Computed values

orthorhombic RbKPtTe2 in Imm2, no. 44 | vdW-DF2 | theoretical smallest direct gap 1.316 eV
monoclinic WMo2S5Te in Cm, no. 8, ultrathin sheet, 2L | HSE12s | mean electron effective mass 0.42 electron masses
orthorhombic Na3Ca2TaO6 in Fddd, no. 70, neutral vacant calcium site, cell size N_atoms = 24 | BLYP | net spin moment of the cell 2 μB | largest spin moment on one atom 0.544 μB
BaAg2GeS4 in I222, (001) surface, 11.9 Å film | DFT-r2SCAN | ionization potential 5.12 eV
(11-20)-oriented rhombohedral RhNiCu2 surface in R-3m, no. 166, 5.1 Å thin film | DFT-PBEsol | work function 4.65 eV
(100)-oriented orthorhombic Rb2MgHF3 surface in Immm, no. 71, 8.1 Å thin film | MS0 | theoretical smallest direct gap 4.218 eV
tetragonal copper cadmium germanium selenide, rhodium replacing germanium, 1 out of 4 | DFT-r2SCAN | substitution energy 1.15 eV
hexagonal Sc3GaO in P63/mmc, no. 194, neutral vacant oxygen site, cell size N_atoms = 30 | DFT-PBEsol | density of states within about 0.4 eV of the Fermi level 0.876 states/eV per atom